{"compound": "monoclinic HfO2", "space_group": "P21/c", "system": "Sn on Hf's site next to a vacancy of O, charge -1, spin 1/2, on the O site with 3 Hf at a mean 2.08 Å, about C1 symmetry, nucleus: O with 3 Hf at 2.08 to 2.14 Å, 2.89 Å from the atom with the most spin", "method": "HSE06 hybrid DFT", "¹⁷O HFC principal value A_ii (lowest in magnitude) [MHz]": -15.9, "¹⁷O HFC principal value A_ii (second largest in magnitude) [MHz]": -16.0, "¹⁷O HFC principal value A_ii (greatest in magnitude) [MHz]": -23.2, "core spin-polarisation contribution to A_iso(¹⁷O) [MHz]": 1.49}
{"compound": "alpha-quartz silica", "system": "Ge incorporated on the Si sublattice, charge -1, spin 1/2, about C1 symmetry, nucleus: O with 2 Si at 1.61 Å, 3.43 Å from the atom with the most spin", "method": "HSE06 hybrid DFT", "remark": "a lower, rearranged state exists", "¹⁷O HFC principal value A_ii (lowest in magnitude) [MHz]": -8.93, "¹⁷O HFC principal value A_ii (second largest in magnitude) [MHz]": -8.95, "¹⁷O HFC principal value A_ii (greatest in magnitude) [MHz]": -11.8, "core spin-polarisation contribution to A_iso(¹⁷O) [MHz]": 0.42}
{"compound": "anatase titanium dioxide", "system": "Ti vacancy, charge 0, spin 1, about C1 symmetry, nucleus: O with 1 O at 1.21 Å, part of the defect and with the most spin", "method": "HSE06 hybrid DFT", "remark": "the state is in doubt", "¹⁷O HFC principal value A_ii (lowest in magnitude) [MHz]": 57.6, "¹⁷O HFC principal value A_ii (second largest in magnitude) [MHz]": -86.0, "¹⁷O HFC principal value A_ii (greatest in magnitude) [MHz]": -88.2, "core spin-polarisation contribution to A_iso(¹⁷O) [MHz]": 78.2}
{"compound": "zircon (ZrSiO4)", "system": "Si vacancy, charge -1, spin 1/2, about C1 symmetry, nucleus: O with 1 O at 1.31 Å, part of the defect and with the most spin", "method": "HSE06 hybrid DFT", "remark": "the state is in doubt", "¹⁷O HFC principal value A_ii (lowest in magnitude) [MHz]": 56.0, "¹⁷O HFC principal value A_ii (second largest in magnitude) [MHz]": 58.2, "¹⁷O HFC principal value A_ii (greatest in magnitude) [MHz]": -289, "core spin-polarisation contribution to A_iso(¹⁷O) [MHz]": 96.2}
{"compound": "bixbyite indium oxide", "system": "vacancy–F complex (V_In–F_O), charge -1, spin 1/2, on the In site with 6 O at a mean 2.19 Å, about C1 symmetry, nucleus: O with 3 In at 2.10 to 2.11 Å, 2.99 Å from the atom with the most spin", "method": "HSE06 hybrid DFT", "remark": "this charge is never the stable one", "¹⁷O HFC principal value A_ii (lowest in magnitude) [MHz]": -0.29, "¹⁷O HFC principal value A_ii (second largest in magnitude) [MHz]": -0.76, "¹⁷O HFC principal value A_ii (greatest in magnitude) [MHz]": -14.9, "core spin-polarisation contribution to A_iso(¹⁷O) [MHz]": 3.74}
{"compound": "monoclinic gallium oxide", "system": "Ni incorporated on the Ga sublattice, charge 0, spin 1/2, on the Ga site with 6 O at a mean 2.00 Å, about C1 symmetry, nucleus: O with 3 Ga at 1.88 to 2.13 Å and 1 Ni at 1.89 Å, 1.89 Å from the atom with the most spin", "method": "HSE06 hybrid DFT", "¹⁷O HFC principal value A_ii (lowest in magnitude) [MHz]": 1.60, "¹⁷O HFC principal value A_ii (second largest in magnitude) [MHz]": -9.50, "¹⁷O HFC principal value A_ii (greatest in magnitude) [MHz]": -9.60, "core spin-polarisation contribution to A_iso(¹⁷O) [MHz]": -4.52}
{"compound": "alpha-Al2O3", "space_group": "R-3c", "system": "C on O's site, charge +3, spin 1/2, about C1 symmetry, nucleus: O with 4 Al at 1.84 to 1.97 Å, 2.61 Å from the atom with the most spin", "method": "HSE06 hybrid DFT", "¹⁷O HFC principal value A_ii (lowest in magnitude) [MHz]": -5.23, "¹⁷O HFC principal value A_ii (second largest in magnitude) [MHz]": -5.38, "¹⁷O HFC principal value A_ii (greatest in magnitude) [MHz]": -20.9, "core spin-polarisation contribution to A_iso(¹⁷O) [MHz]": 3.87}
{"compound": "w-aluminum nitride", "system": "H–O complex (H_i–O_N), charge +1, spin 1/2, about Cs symmetry, nucleus: O with 4 Al at 1.93 to 1.98 Å, part of the defect, 2.32 Å from the atom with the most spin", "method": "HSE06 hybrid DFT", "remark": "this charge is never the stable one", "¹⁷O HFC principal value A_ii (lowest in magnitude) [MHz]": -11.5, "¹⁷O HFC principal value A_ii (second largest in magnitude) [MHz]": -11.5, "¹⁷O HFC principal value A_ii (greatest in magnitude) [MHz]": -25.1, "core spin-polarisation contribution to A_iso(¹⁷O) [MHz]": 3.15}
{"compound": "hafnon (hafnium silicate)", "system": "Si vacancy, charge 0, spin 1, about C1 symmetry, nucleus: O with 1 O at 1.21 Å, part of the defect and with the most spin", "method": "HSE06 hybrid DFT", "remark": "a lower, rearranged state exists; the state is in doubt", "¹⁷O HFC principal value A_ii (lowest in magnitude) [MHz]": 56.1, "¹⁷O HFC principal value A_ii (second largest in magnitude) [MHz]": -94.3, "¹⁷O HFC principal value A_ii (greatest in magnitude) [MHz]": -102, "core spin-polarisation contribution to A_iso(¹⁷O) [MHz]": 83.9}
{"compound": "rutile tin dioxide", "system": "vacancy–vacancy complex (V_Sn–V_O), charge -1, spin 1/2, about C1 symmetry, nucleus: O with 3 Sn at 2.07 to 2.08 Å, 2.63 Å from the atom with the most spin", "method": "HSE06 hybrid DFT", "¹⁷O HFC principal value A_ii (lowest in magnitude) [MHz]": -0.95, "¹⁷O HFC principal value A_ii (second largest in magnitude) [MHz]": -1.59, "¹⁷O HFC principal value A_ii (greatest in magnitude) [MHz]": -34.2, "core spin-polarisation contribution to A_iso(¹⁷O) [MHz]": 8.91}
{"compound": "wurtzite zinc oxide", "system": "interstitial O, charge +1, spin 1/2, about C1 symmetry, nucleus: O with 1 O at 1.32 Å and 2 Zn at 2.07 Å, part of the defect and with the most spin, mean of 2 alike", "method": "HSE06 hybrid DFT", "¹⁷O HFC principal value A_ii (lowest in magnitude) [MHz]": 38.0, "¹⁷O HFC principal value A_ii (second largest in magnitude) [MHz]": 40.5, "¹⁷O HFC principal value A_ii (greatest in magnitude) [MHz]": -198, "core spin-polarisation contribution to A_iso(¹⁷O) [MHz]": 64.7}
{"compound": "m-zirconia", "system": "Sn incorporated on the Zr sublattice, charge +1, spin 1/2, about C1 symmetry, nucleus: O with 3 Zr at 2.04 to 2.18 Å, 2.87 Å from the atom with the most spin", "method": "HSE06 hybrid DFT", "¹⁷O HFC principal value A_ii (lowest in magnitude) [MHz]": 0.97, "¹⁷O HFC principal value A_ii (second largest in magnitude) [MHz]": 1.35, "¹⁷O HFC principal value A_ii (greatest in magnitude) [MHz]": -19.0, "core spin-polarisation contribution to A_iso(¹⁷O) [MHz]": 5.64}
{"compound": "zinc blende gallium phosphide", "space_group": "F-43m", "system": "O incorporated on the P sublattice, charge 0, spin 1/2, about C3v symmetry, nucleus: O with 3 Ga at 2.00 Å, part of the defect, 2.9 Å from the atom with the most spin", "method": "HSE06 hybrid DFT", "¹⁷O HFC principal value A_ii (lowest in magnitude) [MHz]": -177, "¹⁷O HFC principal value A_ii (second largest in magnitude) [MHz]": -177, "¹⁷O HFC principal value A_ii (greatest in magnitude) [MHz]": -197, "core spin-polarisation contribution to A_iso(¹⁷O) [MHz]": 1.34}
{"compound": "cubic yttrium oxide", "system": "Y vacancy, charge -2, spin 1/2, on the Y site with 6 O at a mean 2.28 Å, about C1 symmetry, nucleus: O with 4 Y at 2.26 to 2.33 Å, 2.79 Å from the atom with the most spin", "method": "HSE06 hybrid DFT", "remark": "this charge is never the stable one", "¹⁷O HFC principal value A_ii (lowest in magnitude) [MHz]": 0.99, "¹⁷O HFC principal value A_ii (second largest in magnitude) [MHz]": 1.03, "¹⁷O HFC principal value A_ii (greatest in magnitude) [MHz]": -20.6, "core spin-polarisation contribution to A_iso(¹⁷O) [MHz]": 5.93}
{"compound": "B1 magnesium oxide", "system": "H–vacancy complex (H_i–V_Mg), charge +1, spin 1, about Cs symmetry, nucleus: O with 5 Mg at 2.12 to 2.24 Å, with the most spin", "method": "HSE06 hybrid DFT", "remark": "HSE06, which gave the structure, may spread the hole too far", "¹⁷O HFC principal value A_ii (lowest in magnitude) [MHz]": 33.2, "¹⁷O HFC principal value A_ii (second largest in magnitude) [MHz]": 34.7, "¹⁷O HFC principal value A_ii (greatest in magnitude) [MHz]": -135, "core spin-polarisation contribution to A_iso(¹⁷O) [MHz]": 47.9}
{"compound": "IGZO", "space_group": "P2/m", "system": "vacancy–N complex (V_Zn–N_O), Ga and Zn ordered in rows, charge -2, spin 1/2, on the O site with 2 Ga and 2 Zn at a mean 2.03 Å, about Cs symmetry, nucleus: O with 1 Ga at 2.06 Å and 3 In at 2.18 to 2.20 Å, 2.79 Å from the atom with the most spin, mean of 2 alike", "method": "HSE06 hybrid DFT", "¹⁷O HFC principal value A_ii (lowest in magnitude) [MHz]": -4.81, "¹⁷O HFC principal value A_ii (second largest in magnitude) [MHz]": -5.11, "¹⁷O HFC principal value A_ii (greatest in magnitude) [MHz]": -16.9, "core spin-polarisation contribution to A_iso(¹⁷O) [MHz]": 2.91}
{"compound": "tetragonal SrTiO3", "space_group": "I4/mcm", "system": "Mg on Ti's site, charge -1, spin 1/2, about C1 symmetry, nucleus: O with 1 Ti at 1.82 Å, 1 Mg at 2.03 Å and 3 Sr at 2.61 to 2.83 Å, 2.94 Å from the atom with the most spin", "method": "HSE06 hybrid DFT", "remark": "this charge is never the stable one; some of the distortion may be the host's own", "¹⁷O HFC principal value A_ii (lowest in magnitude) [MHz]": -0.26, "¹⁷O HFC principal value A_ii (second largest in magnitude) [MHz]": -0.35, "¹⁷O HFC principal value A_ii (greatest in magnitude) [MHz]": -13.2, "core spin-polarisation contribution to A_iso(¹⁷O) [MHz]": 3.60}
{"compound": "HfZrO4", "space_group": "Pc", "system": "Sb on Hf's site, polar orthorhombic phase, Hf and Zr in alternate (001) planes, charge -2, spin 1/2, about C1 symmetry, nucleus: O with 2 Zr at 2.11 to 2.16 Å, 1 Hf at 2.19 Å and 1 Sb at 2.36 Å, 5.43 Å from the atom with the most spin", "method": "HSE06 hybrid DFT", "remark": "this charge is never the stable one; a lower, rearranged state exists", "¹⁷O HFC principal value A_ii (lowest in magnitude) [MHz]": -9.42, "¹⁷O HFC principal value A_ii (second largest in magnitude) [MHz]": -9.55, "¹⁷O HFC principal value A_ii (greatest in magnitude) [MHz]": -11.3, "core spin-polarisation contribution to A_iso(¹⁷O) [MHz]": 0.26}
{"compound": "quartz-type germanium dioxide", "system": "B incorporated on the Ge sublattice, charge +1, spin 1, about C1 symmetry, nucleus: O with 1 B at 1.44 Å and 1 Ge at 1.81 Å, 2.41 Å from the atom with the most spin", "method": "HSE06 hybrid DFT", "remark": "a lower, rearranged state exists", "¹⁷O HFC principal value A_ii (lowest in magnitude) [MHz]": 0.10, "¹⁷O HFC principal value A_ii (second largest in magnitude) [MHz]": 20.7, "¹⁷O HFC principal value A_ii (greatest in magnitude) [MHz]": -71.5, "core spin-polarisation contribution to A_iso(¹⁷O) [MHz]": 32.0}